Compound & Symmetry & Case & Theory & Remark & Result \\
\hline
WNa$_3$O$_3$F$_3$ & R3, No. 146 & - & r2SCAN+D3(BJ)-ATM & - & formation energy from the elements -2.7 eV/atom \\
intermetallic Mo$_3$Nb$_3$Pt$_2$ & R32, No. 155 & - & LAK & doubtful: it includes the strain energy of another functional's geometry & formation energy from the elements -0.3 eV/atom \\
intermetallic NiPtCu$_8$ & P4/m, No. 83 & -0.8% biaxial strain in the (001) plane & PET-MAD-S 1.6 (machine-learned potential) & - & lowest zone-centre optic mode frequency (negative when imaginary) 113.0 cm⁻¹ \\
α-Sn & Fd-3m, No. 227 & +1% biaxial strain in the (111) plane & r2SCAN+SOC & - & DOS within ~0.2 eV of E$_F$ 0.045 states/eV per atom \\
Zn$_2$HgCdTe$_2$Se$_2$ & P2, No. 3 & - & MACE-MPA-0+D3(BJ) (machine-learned potential) & - & formation energy from the elements -0.4 eV/atom \\
HgMgGe$_2$As$_4$ & I-4, No. 82 & -2.4% uniaxial strain along [001] & GGA-PBEsol & - & lowest zone-centre optic mode frequency (negative when imaginary) 34.74 cm⁻¹ \\
cesium lanthanum bismuth sulfide Cs$_2$LaBiS$_4$ & P2/m, No. 10 & on the lattice of Cs2LaBiSe4 & r²SCAN & - & average nearest-neighbor distance 3.136 angstrom; mean S-site bond distance (CN = 3) 2.964 angstrom \\
WTi$_2$C$_2$Si & P-6m2, No. 187 & - & LDA & - & DOS within ~0.4 eV of E$_F$ 0.395 states/eV per atom \\
Ca3ZnAl3Ge2 & P-62m & - & HSE & - & calculated electronic band gap 0.0 eV \\
cesium rubidium bismuth fluoride CsRb$_2$BiF$_6$ & R3, No. 146 & - & CAM-B3LYP & - & mean atomic volume 23 A^3/atom \\
Zn$_7$S$_5$Te$_2$ & R3m, No. 160 & - & HSE03 & - & calculated electronic band gap 1.0 eV \\
intermetallic TaNb$_2$Au$_6$In$_3$ & Cmmm, No. 65 & - & HSE & - & formation energy from the elements -0.1 eV/atom \\